Computed values

[transition-state theory on ωB97M-V//r²SCAN+rVV10] methylated amorphous SiO2 (a model of SiOCH), with 2.8 Si-CH3 and 1.4 OH per nm², reaction OH* + pyrrole → NC4H4* + H2O, 1.45 nm² cell, gas at 10 Pa (remark: r2SCAN+rVV10 missed its lab check on sticking probabilities; one patch of a glass that a learned potential made; the slab may have a lower form): Arrhenius activation energy of the reaction from the adsorbed state at 250 °C = 1.97 eV, log10 of the rate constant from the adsorbed state in s⁻¹ at 250 °C = -7.2, log k_b (base 10, backward reaction, s⁻¹) at 250 °C = -1.9, log10 γ (γ = reaction probability per collision) at 250 °C = -17.6
[ωB97M-V/C-PCM//B3LYP-D4] the aqueous cleavage of the Si-O bond of Si(OH)2-O in the ring Si(OH)2O(Si(OH)2O) (a cluster model of strained SiO2) by H3PO4, 3 further explicit waters, etchant at 1 mol/L, associative path (remark: this method missed its lab check): Gibbs free energy barrier at 25 °C (largest rise from the reactants or any preceding minimum) = 18.4 kJ mol⁻¹, log10 of the per-bond transition state theory rate in s⁻¹ at 25 °C in 1 M etchant = 9.6